DFT results

C on Si's site with added H near the interface of SiO2 on Si(001) (model 3), 3.6 Å into the Si from interface 1 / HSE06 (remark: one site in one model) / net spin moment (charge state +1) 0.00 μB
an O vacancy with added N near the interface of amorphous Al2O3 on amorphous InGaZnO4, 6.6 Å into the amorphous InGaZnO4 from interface 2 / HSE06 (remark: one site in one model) / net spin moment (charge state 0) 1 μB / length of the N atom's shortest bond, to Ga (charge state 0) 1.937 Å / intrinsic atomic orbital (IAO) charge of the N atom (charge state 0) -0.83 e / largest Hirshfeld spin of one atom, on N (charge state 0) 0.60 μB